First-principles data

r²SCAN run on Ba2HfSbO6 (space group Cmmm) finished: magnetic moment = 0.0 Bohr magnetons per atom
optB86b-vdW run on rhodium oxyhydroxide (space group Pmn21) finished: magnetic moment = 0.0 Bohr magnetons per atom
r²SCAN run on CuInGe2P4 (space group I-42m) finished: magnetic moment = 0.0 Bohr magnetons per atom
r²SCAN run on CaCo2O4 (space group P2/m) finished: magnetic moment = 0.0 Bohr magnetons per atom
r²SCAN run on Bi2TeF4 (space group R-3m) finished: magnetic moment = 0.0 Bohr magnetons per atom
r²SCAN run on apatite-type barium chloroarsenate finished: magnetic moment = 0.0 Bohr magnetons per atom
r2SCAN+rVV10 run on CsInSiF6 (space group F-43m) finished: magnetic moment = 0.0 Bohr magnetons per atom
r2SCAN+D4 run on AlSiCN (space group P3m1) finished: magnetic moment = 0.0 Bohr magnetons per atom
HSE06 run on Nb3As2Se5 (space group I-43m) finished: magnetic moment = 0.0 Bohr magnetons per atom
r²SCAN run on LiZr2PTe2 (space group R-3m) finished: magnetic moment = 0.0 Bohr magnetons per atom
r2SCAN+rVV10 run on SrPb2Cl6 (space group P31m) finished: magnetic moment = 0.0 Bohr magnetons per atom
r²SCAN run on RbB2F7 (space group P1) finished: magnetic moment = 0.0 Bohr magnetons per atom
r²SCAN run on Cs3GaTe3 (space group P63/m) finished: magnetic moment = 0.0 Bohr magnetons per atom
r²SCAN run on KMgP (space group P4/nmm) finished: magnetic moment = 0.0 Bohr magnetons per atom
HSE06+D3 run on LiBaBi (space group Pnma) finished: magnetic moment = 0.0 Bohr magnetons per atom
r2SCAN+rVV10 run on LiBaBS3 (space group P21/c) finished: magnetic moment = 0.0 Bohr magnetons per atom
r²SCAN run on β-Ni3Sb (space group Fm-3m) finished: magnetic moment = 0.0 Bohr magnetons per atom
r²SCAN run on Li2Ag (space group Pnma) finished: magnetic moment = 0.0 Bohr magnetons per atom
r²SCAN run on K3MgIrH6 (space group P312) finished: magnetic moment = 0.0 Bohr magnetons per atom
r²SCAN run on BiWO3 (space group Pm-3m) (remark: the magnetic order is undecided) finished: magnetic moment = 0.0 Bohr magnetons per atom
r²SCAN run on La2Lu3Pd2Ag2 (space group I4/mmm) finished: magnetic moment = 0.0 Bohr magnetons per atom
r2SCAN+rVV10 run on Ba2Ag2I (space group R-3m) finished: magnetic moment = 0.0 Bohr magnetons per atom
r2SCAN+rVV10 run on Tl3(HSeO3)(SeO4)·2H2O (space group P1) finished: magnetic moment = 0.0 Bohr magnetons per atom
PBE run on Sr6HgIn4 (space group P4/mmm) finished: magnetic moment = 0.0 Bohr magnetons per atom
r²SCAN run on lithium metasilicate (space group Cmc21) finished: magnetic moment = 0.0 Bohr magnetons per atom
r²SCAN run on LaY6Ni (space group P-3m1) finished: magnetic moment = 0.0 Bohr magnetons per atom
r²SCAN run on NbReB2 (space group Amm2) finished: magnetic moment = 0.0 Bohr magnetons per atom
r2SCAN+rVV10 run on K2Mg2O3 (space group P21/c) finished: magnetic moment = 0.0 Bohr magnetons per atom
PBEsol run on TaBe2B3 (space group P3m1) finished: magnetic moment = 0.0 Bohr magnetons per atom
r²SCAN run on Cu3Si4P7 (space group Imm2) finished: magnetic moment = 0.0 Bohr magnetons per atom
r2SCAN+rVV10 run on LiSrIn2 (space group P4/mmm) finished: magnetic moment = 0.0 Bohr magnetons per atom
PBEsol run on RbNbBr2Cl4 (space group P-1) finished: magnetic moment = 0.0 Bohr magnetons per atom